At the r2SCAN+rVV10 level, Y2S3 (R-3c) shows an n-type DOS effective mass of 3.5 m_e, a CB effective density of states at 300 K of 1.7e+20 cm⁻³, an energy difference between the first and second conduction bands of 0.00 eV, a hole eff. mass of 1.5 m_e, a hole DOS effective mass of 1.4 m_e and a Nv at 300 K of 4.1e+19 cm⁻³.

According to r2SCAN meta-GGA, SnFeMnNb (F-43m) has a closest Fe–Sn contact distance of 2.72 Å, a closest Mn–Sn contact distance of 2.72 Å and a closest Nb–Mn contact distance of 2.72 Å.

According to r2SCAN+rVV10, MnCd3Se4 (P-43m) has an asymptotic Curie temperature of -57 K.

According to r2SCAN+U+rVV10, SnMnCs2Br6 (Fm-3m) has a Sn 5p PDOS per atom integrated over occupied states of 1.5, a Br 4p PDOS per atom integrated over occupied states of 5.6 and an occupied Br 4p band center relative to the valence band maximum of -2.48 eV.

According to r2SCAN+U, coffinite (USiO4) has an n-type DOS effective mass of 16 m_e, a CB effective density of states at 300 K of 1.5e+21 cm⁻³, a splitting between the lowest CB and the next like-spin CB of 0.02 eV, a hole eff. mass of 14 m_e, a hole DOS effective mass of 18 m_e and a Nv at 300 K of 1.9e+21 cm⁻³.

According to r2SCAN+U, SrCoS2O8 (R-3) has a mean Co spin magnetic moment including the spin polarization it induces of 3 Bohr magnetons.

At the r2SCAN meta-GGA level, Al2PtIrCo2Mn2 (P-4m2) (remark: metallic, and in good metals electrons carry most of the heat) shows a bulk-to-shear modulus ratio of 2.02, a longitudinal sound velocity of 5.46 km s⁻¹, a transverse sound velocity of 2.98 km s⁻¹, a Debye velocity of 3.33 km s⁻¹, a Debye temperature θD of 422 K and a κph,min of 1.2 W m-1 K-1.

According to r2SCAN+rVV10, C6H8Cl2CuN2 (C2/m) has a closest H–C contact distance of 1.08 Å, a closest N–C contact distance of 1.33 Å, a closest N–Cu contact distance of 2.05 Å and a closest Cu–Cl contact distance of 2.25 Å.

According to HSE06 hybrid DFT, Ce2CaRb3S6 (C2/m) has a theoretical smallest direct band-gap energy Eg,dir of 0.32 eV.

According to r2SCAN meta-GGA, Ga3Ir2Sr3 (Cmcm) has a closest Ir–Ga contact distance of 2.51 Å, a closest Sr–Ga contact distance of 3.13 Å and a closest Sr–Ir contact distance of 3.25 Å.

According to r2SCAN meta-GGA, InTi5 (P-62m) has a logarithmic derivative of the magnetic moment with respect to volume of 7.96 and a bulk modulus B of 109 GPa.

At the HSE06 hybrid DFT level, Rb3LaEr2Te6 (C2/m) (remark: 4f levels left out) shows a theoretical smallest direct band-gap energy Eg,dir of 2.63 eV.

At the r2SCAN+rVV10 level, Bi2TeS2 (R3m) shows an n-type DOS effective mass of 0.32 m_e, a CB effective density of states at 300 K of 4.5e+18 cm⁻³, an energy difference between the first and second conduction bands of 0.88 eV, a hole eff. mass of 0.72 m_e, a hole DOS effective mass of 1.2 m_e and a Nv at 300 K of 3.4e+19 cm⁻³.

According to r2SCAN+rVV10, GaLiRb2As2 (Ibam) has an energy separation ΔE to the next valence band of 0.10 eV.

According to r2SCAN meta-GGA, HgCu2S (I-42d) has an n-type DOS effective mass of 0.84 m_e, a CB effective density of states at 300 K of 1.9e+19 cm⁻³, an energy difference between the first and second conduction bands of 0.53 eV, a hole eff. mass of 0.86 m_e, a hole DOS effective mass of 2.5 m_e and a Nv at 300 K of 1e+20 cm⁻³.

According to r2SCAN meta-GGA, K2RuTe3O12 (R-3m) has an n-type DOS effective mass of 7.8 m_e, a CB effective density of states at 300 K of 5.4e+20 cm⁻³, a splitting between the lowest CB and the next like-spin CB of 0.00 eV, a hole eff. mass of 8.0 m_e, a hole DOS effective mass of 10 m_e and a Nv at 300 K of 8.3e+20 cm⁻³.